Computed values

Calculations on the gas-phase reaction SnH3(NHtBu) → SnH3 + NHtBu with a collision-limit estimate on ωB97M-V//PBE0-D3(BJ) (remark: not checked against measurements) yield a log10 of an upper bound on the high-pressure rate constant in s⁻¹ at 200 °C of -12.4, a log10 of an upper bound on the high-pressure rate constant in s⁻¹ at 300 °C of -7.0 and a log10 of an upper bound on the high-pressure rate constant in s⁻¹ at 400 °C of -3.2. Calculations on the gas-phase reaction GeMe3(vinyl) → GeMe3 + vinyl with a collision-limit estimate on r2SCAN-D4//PBE0-D3(BJ) (remark: not checked against measurements) yield a log10 of an upper bound on the high-pressure rate constant in s⁻¹ at 200 °C of -18.5, a log10 of an upper bound on the high-pressure rate constant in s⁻¹ at 300 °C of -12.0 and a log10 of an upper bound on the high-pressure rate constant in s⁻¹ at 400 °C of -7.4. Calculations on the gas-phase reaction HfCpCl3 → HfCl3 + Cp with a collision-limit estimate on PBE0-D3(BJ) (remark: not checked against measurements) yield a log10 of an upper bound on the high-pressure rate constant in s⁻¹ at 200 °C of -26.1, a log10 of an upper bound on the high-pressure rate constant in s⁻¹ at 300 °C of -18.0 and a log10 of an upper bound on the high-pressure rate constant in s⁻¹ at 400 °C of -12.3. With a collision-limit estimate on PBE0-D3(BJ), we obtain for the gas-phase reaction [Ti(NCO)4]2 → 2 Ti(NCO)4 (remark: not checked against measurements; at the collision or kT/h limit) a log10 of an upper bound on the high-pressure rate constant in s⁻¹ at 200 °C of 13.0 and a log10 of an upper bound on the high-pressure rate constant in s⁻¹ at 300 °C of 13.1. With a collision-limit estimate on r2SCAN-D4//PBE0-D3(BJ), we obtain for the gas-phase reaction Al(NH2)2(NMe2) → Al(NH2)(NMe2) + NH2 (remark: not checked against measurements) a log10 of an upper bound on the high-pressure rate constant in s⁻¹ at 200 °C of -28.1, a log10 of an upper bound on the high-pressure rate constant in s⁻¹ at 300 °C of -20.0 and a log10 of an upper bound on the high-pressure rate constant in s⁻¹ at 400 °C of -14.4. Calculations on the gas-phase reaction Cu(nacnac)(N2) → Cu(nacnac) + N2 (nacnac: N,N'-dimethyl-2,4-pentanediiminato) with a collision-limit estimate on PBE0-D3(BJ) (remark: not checked against measurements) yield a log10 of an upper bound on the high-pressure rate constant in s⁻¹ at 200 °C of 10.4, a log10 of an upper bound on the high-pressure rate constant in s⁻¹ at 300 °C of 11.6 and a log10 of an upper bound on the high-pressure rate constant in s⁻¹ at 400 °C of 12.4. Calculations on the gas-phase reaction TiCp(OtBu)3 → TiCp(OtBu)2 + OtBu with a collision-limit estimate on PBE0-D3(BJ) (remark: not checked against measurements) yield a log10 of an upper bound on the high-pressure rate constant in s⁻¹ at 200 °C of -16.4, a log10 of an upper bound on the high-pressure rate constant in s⁻¹ at 300 °C of -9.9 and a log10 of an upper bound on the high-pressure rate constant in s⁻¹ at 400 °C of -5.4. Calculations on the gas-phase reaction TaCl4(NEtMe) → TaCl3(NEtMe) + Cl with a collision-limit estimate on CCSD(T)//PBE0-D3(BJ) (remark: not checked against measurements) yield a log10 of an upper bound on the high-pressure rate constant in s⁻¹ at 200 °C of -23.2, a log10 of an upper bound on the high-pressure rate constant in s⁻¹ at 300 °C of -16.3 and a log10 of an upper bound on the high-pressure rate constant in s⁻¹ at 400 °C of -11.4. With a collision-limit estimate on ωB97M-V//PBE0-D3(BJ), we obtain for the gas-phase reaction Ta(NMe2)3 → Ta(NMe2)2 + NMe2 (remark: not checked against measurements) a log10 of an upper bound on the high-pressure rate constant in s⁻¹ at 200 °C of -19.5, a log10 of an upper bound on the high-pressure rate constant in s⁻¹ at 300 °C of -12.6 and a log10 of an upper bound on the high-pressure rate constant in s⁻¹ at 400 °C of -7.9. Calculations on the gas-phase reaction Mo(CO)5(PMe3) → Mo(CO)5 + PMe3 with a collision-limit estimate on r2SCAN-D4//PBE0-D3(BJ) (remark: not checked against measurements) yield a log10 of an upper bound on the high-pressure rate constant in s⁻¹ at 200 °C of -3.2, a log10 of an upper bound on the high-pressure rate constant in s⁻¹ at 300 °C of 0.5 and a log10 of an upper bound on the high-pressure rate constant in s⁻¹ at 400 °C of 3.1. Calculations on the gas-phase reaction Ru(PhEt)(chd) → Ru(chd) + PhEt (PhEt: ethylbenzene, chd: 1,3-cyclohexadiene) with a collision-limit estimate on CCSD(T)//PBE0-D3(BJ) (remark: not checked against measurements) yield a log10 of an upper bound on the high-pressure rate constant in s⁻¹ at 200 °C of -17.5, a log10 of an upper bound on the high-pressure rate constant in s⁻¹ at 300 °C of -11.0 and a log10 of an upper bound on the high-pressure rate constant in s⁻¹ at 400 °C of -6.4. With a collision-limit estimate on PBE0-D3(BJ), we obtain for the gas-phase reaction Hf(OtBu)4 → Hf(OtBu)3 + OtBu (remark: not checked against measurements) a log10 of an upper bound on the high-pressure rate constant in s⁻¹ at 200 °C of -33.6, a log10 of an upper bound on the high-pressure rate constant in s⁻¹ at 300 °C of -24.2 and a log10 of an upper bound on the high-pressure rate constant in s⁻¹ at 400 °C of -17.6. With a collision-limit estimate on ωB97M-V//PBE0-D3(BJ), we obtain for the gas-phase reaction Ge(SiH3)Cl3 → GeCl3 + SiH3 (remark: not checked against measurements) a log10 of an upper bound on the high-pressure rate constant in s⁻¹ at 200 °C of -13.9, a log10 of an upper bound on the high-pressure rate constant in s⁻¹ at 300 °C of -8.2 and a log10 of an upper bound on the high-pressure rate constant in s⁻¹ at 400 °C of -4.3. Calculations on the gas-phase reaction BH2(OtBu) → BH2 + OtBu with a collision-limit estimate on CCSD(T)//PBE0-D3(BJ) (remark: not checked against measurements) yield a log10 of an upper bound on the high-pressure rate constant in s⁻¹ at 200 °C of -46.0, a log10 of an upper bound on the high-pressure rate constant in s⁻¹ at 300 °C of -34.7 and a log10 of an upper bound on the high-pressure rate constant in s⁻¹ at 400 °C of -26.7. Calculations on the gas-phase reaction [Zr(SH)4]2 → 2 Zr(SH)4 with a collision-limit estimate on ωB97M-V//PBE0-D3(BJ) (remark: not checked against measurements) yield a log10 of an upper bound on the high-pressure rate constant in s⁻¹ at 200 °C of 4.9, a log10 of an upper bound on the high-pressure rate constant in s⁻¹ at 300 °C of 7.6 and a log10 of an upper bound on the high-pressure rate constant in s⁻¹ at 400 °C of 9.5. With a collision-limit estimate on r2SCAN-D4//PBE0-D3(BJ), we obtain for the gas-phase reaction MnCp(CO)2(CNMe) → MnCp(CO)2 + CNMe (CNMe: methyl isocyanide) (remark: not checked against measurements; a ground state's spin is unsure) a log10 of an upper bound on the high-pressure rate constant in s⁻¹ at 200 °C of -6.0, a log10 of an upper bound on the high-pressure rate constant in s⁻¹ at 300 °C of -1.6 and a log10 of an upper bound on the high-pressure rate constant in s⁻¹ at 400 °C of 1.5. With a collision-limit estimate on PBE0-D3(BJ), we obtain for the gas-phase reaction Sb(vinyl)Cl2 → SbCl2 + vinyl (remark: not checked against measurements) a log10 of an upper bound on the high-pressure rate constant in s⁻¹ at 200 °C of -10.6, a log10 of an upper bound on the high-pressure rate constant in s⁻¹ at 300 °C of -5.5 and a log10 of an upper bound on the high-pressure rate constant in s⁻¹ at 400 °C of -1.9. Calculations on the gas-phase reaction AsH2(vinyl) → AsH2 + vinyl with a collision-limit estimate on PBE0-D3(BJ) (remark: not checked against measurements) yield a log10 of an upper bound on the high-pressure rate constant in s⁻¹ at 200 °C of -13.8, a log10 of an upper bound on the high-pressure rate constant in s⁻¹ at 300 °C of -8.2 and a log10 of an upper bound on the high-pressure rate constant in s⁻¹ at 400 °C of -4.3. With a collision-limit estimate on r2SCAN-D4//PBE0-D3(BJ), we obtain for the gas-phase reaction Se(NH2)2 → Se(NH2) + NH2 (remark: not checked against measurements) a log10 of an upper bound on the high-pressure rate constant in s⁻¹ at 200 °C of -5.1, a log10 of an upper bound on the high-pressure rate constant in s⁻¹ at 300 °C of -1.0 and a log10 of an upper bound on the high-pressure rate constant in s⁻¹ at 400 °C of 1.9. With a collision-limit estimate on r2SCAN-D4//PBE0-D3(BJ), we obtain for the gas-phase reaction [FeI2]2 → 2 FeI2 (remark: not checked against measurements; a ground state's spin is unsure) a log10 of an upper bound on the high-pressure rate constant in s⁻¹ at 200 °C of -1.1, a log10 of an upper bound on the high-pressure rate constant in s⁻¹ at 300 °C of 2.3 and a log10 of an upper bound on the high-pressure rate constant in s⁻¹ at 400 °C of 4.8. With a collision-limit estimate on r2SCAN-D4//PBE0-D3(BJ), we obtain for the gas-phase reaction [In(OH)]2 → 2 In(OH) (remark: not checked against measurements) a log10 of an upper bound on the high-pressure rate constant in s⁻¹ at 200 °C of 0.4, a log10 of an upper bound on the high-pressure rate constant in s⁻¹ at 300 °C of 3.4 and a log10 of an upper bound on the high-pressure rate constant in s⁻¹ at 400 °C of 5.5. Calculations on the gas-phase reaction Cu(hfac)(NCMe) → Cu(hfac) + MeCN (NCMe: acetonitrile, hfac: hexafluoroacetylacetonato) with a collision-limit estimate on ωB97M(2)//PBE0-D3(BJ) (remark: not checked against measurements) yield a log10 of an upper bound on the high-pressure rate constant in s⁻¹ at 200 °C of 0.1, a log10 of an upper bound on the high-pressure rate constant in s⁻¹ at 300 °C of 3.0 and a log10 of an upper bound on the high-pressure rate constant in s⁻¹ at 400 °C of 5.0. Calculations on the gas-phase reaction NbF4(OMe) → NbF4 + OMe with a collision-limit estimate on PBE0-D3(BJ) (remark: not checked against measurements) yield a log10 of an upper bound on the high-pressure rate constant in s⁻¹ at 200 °C of -20.8, a log10 of an upper bound on the high-pressure rate constant in s⁻¹ at 300 °C of -13.8 and a log10 of an upper bound on the high-pressure rate constant in s⁻¹ at 400 °C of -8.9. With a collision-limit estimate on ωB97M(2)//PBE0-D3(BJ), we obtain for the gas-phase reaction SF6 → SF5 + F (remark: not checked against measurements) a log10 of an upper bound on the high-pressure rate constant in s⁻¹ at 200 °C of -28.0, a log10 of an upper bound on the high-pressure rate constant in s⁻¹ at 300 °C of -19.8 and a log10 of an upper bound on the high-pressure rate constant in s⁻¹ at 400 °C of -14.0. Calculations on the gas-phase reaction SiF3(NMe2) → SiF3 + NMe2 with a collision-limit estimate on r2SCAN-D4//PBE0-D3(BJ) (remark: not checked against measurements) yield a log10 of an upper bound on the high-pressure rate constant in s⁻¹ at 200 °C of -25.4, a log10 of an upper bound on the high-pressure rate constant in s⁻¹ at 300 °C of -17.6 and a log10 of an upper bound on the high-pressure rate constant in s⁻¹ at 400 °C of -12.2. With a collision-limit estimate on ωB97M-V//PBE0-D3(BJ), we obtain for the gas-phase reaction Pt(CO)2 → Pt(CO) + CO (remark: not checked against measurements) a log10 of an upper bound on the high-pressure rate constant in s⁻¹ at 200 °C of -4.0, a log10 of an upper bound on the high-pressure rate constant in s⁻¹ at 300 °C of -0.3 and a log10 of an upper bound on the high-pressure rate constant in s⁻¹ at 400 °C of 2.3. With a collision-limit estimate on r2SCAN-D4//PBE0-D3(BJ), we obtain for the gas-phase reaction Hf(CH2tBu)(NMe2)3 → Hf(NMe2)3 + CH2tBu (remark: not checked against measurements) a log10 of an upper bound on the high-pressure rate constant in s⁻¹ at 200 °C of -11.6, a log10 of an upper bound on the high-pressure rate constant in s⁻¹ at 300 °C of -6.0 and a log10 of an upper bound on the high-pressure rate constant in s⁻¹ at 400 °C of -2.1. Calculations on the gas-phase reaction SiH3(NHEt) → SiH3 + NHEt with a collision-limit estimate on CCSD(T)//PBE0-D3(BJ) (remark: not checked against measurements) yield a log10 of an upper bound on the high-pressure rate constant in s⁻¹ at 200 °C of -25.7, a log10 of an upper bound on the high-pressure rate constant in s⁻¹ at 300 °C of -18.0 and a log10 of an upper bound on the high-pressure rate constant in s⁻¹ at 400 °C of -12.6. With a collision-limit estimate on ωB97M(2)//PBE0-D3(BJ), we obtain for the gas-phase reaction TaO(NEtMe)3 → TaO(NEtMe)2 + NEtMe (remark: not checked against measurements) a log10 of an upper bound on the high-pressure rate constant in s⁻¹ at 200 °C of -22.1, a log10 of an upper bound on the high-pressure rate constant in s⁻¹ at 300 °C of -14.6 and a log10 of an upper bound on the high-pressure rate constant in s⁻¹ at 400 °C of -9.4. Calculations on the gas-phase reaction Zn(OH) → Zn + OH with a collision-limit estimate on r2SCAN-D4//PBE0-D3(BJ) (remark: not checked against measurements) yield a log10 of an upper bound on the high-pressure rate constant in s⁻¹ at 200 °C of -6.5, a log10 of an upper bound on the high-pressure rate constant in s⁻¹ at 300 °C of -2.8 and a log10 of an upper bound on the high-pressure rate constant in s⁻¹ at 400 °C of -0.1. With a collision-limit estimate on ωB97M-V//PBE0-D3(BJ), we obtain for the gas-phase reaction SnH3(iPr) → SnH3 + iPr (remark: not checked against measurements) a log10 of an upper bound on the high-pressure rate constant in s⁻¹ at 200 °C of -9.0, a log10 of an upper bound on the high-pressure rate constant in s⁻¹ at 300 °C of -4.2 and a log10 of an upper bound on the high-pressure rate constant in s⁻¹ at 400 °C of -0.8. With a collision-limit estimate on r2SCAN-D4//PBE0-D3(BJ), we obtain for the gas-phase reaction [Sc(OH)3]2 → 2 Sc(OH)3 (remark: not checked against measurements) a log10 of an upper bound on the high-pressure rate constant in s⁻¹ at 200 °C of -10.1, a log10 of an upper bound on the high-pressure rate constant in s⁻¹ at 300 °C of -5.0 and a log10 of an upper bound on the high-pressure rate constant in s⁻¹ at 400 °C of -1.5.